crystal & case & theory & remark & result \\
\hline
zinc-blende Ge$_{0.5}$Si$_{0.5}$ & magnesium on the germanium site (Mg$_{\mathrm{Ge}}$), ordered cell, defect charge -2 & HSE06 hybrid DFT & - & Mg-Si bond length (4 nearest Si atoms) 2.48 Å; Mg–Si stretching force constant for the 4 nearest Si neighbors 6.8 eV/Å² \\
4H-carborundum & magnesium interstitial defect (Mg$_{\mathrm{i}}$), polytype 4H, total charge Q = +2 & HSE06 hybrid DFT & from a small supercell, whose images affect the defect strongly & Mg–Si distance (4th to 6th nearest Si atoms) 2.46 Å; bond-stretching force constant k between Mg and its 4th through 6th closest Si atoms 6.8 eV/Å² \\